Computed values

At the DFT (r2SCAN) level, Pt5Pd2Sc (space group I4/mmm, #139) shows a PDOS(E_F) of scandium 3d orbitals per eV per atom of Sc of 0.13, a PDOS(E_F) of palladium 4d orbitals per eV per atom of Pd of 1.04 and a PDOS(E_F) of platinum 5d orbitals per eV per atom of Pt of 1.06.
According to DFT (r2SCAN), HfTi5Ga6 (space group Immm) has a PDOS(E_F) of hafnium 5d orbitals per eV per atom of Hf of 0.68, a PDOS(E_F) of titanium 3d orbitals per eV per atom of Ti of 1.08, a PDOS(E_F) of gallium 4s orbitals per eV per atom of Ga of 0.020 and a PDOS(E_F) of gallium 4p orbitals per eV per atom of Ga of 0.15.
At the DFT (r2SCAN) level, Hf3CSb (space group Cmcm, #63) shows a PDOS(E_F) of hafnium 5d orbitals per eV per atom of Hf of 0.55, a PDOS(E_F) of carbon 2p orbitals per eV per atom of C of 0.080, a PDOS(E_F) of antimony 5s orbitals per eV per atom of Sb of 0.011 and a PDOS(E_F) of antimony 5p orbitals per eV per atom of Sb of 0.11.
According to DFT (r2SCAN), Hf6AlSn (space group P4/mmm) has a PDOS(E_F) of hafnium 5d orbitals per eV per atom of Hf of 0.74, a PDOS(E_F) of aluminum 3p orbitals per eV per atom of Al of 0.43, a PDOS(E_F) of tin 5s orbitals per eV per atom of Sn of 0.011 and a PDOS(E_F) of tin 5p orbitals per eV per atom of Sn of 0.49.